Simulation summary

* ordered GaP0.6As0.2Sb0.2 in Cm: B3LYP theoretical direct band gap 0.825 eV
* ordered Hf0.5Ti0.5O2 in I-4m2, uniaxial strain ε = +2% along [001]: DFT-r2SCAN theoretical direct band gap 2.993 eV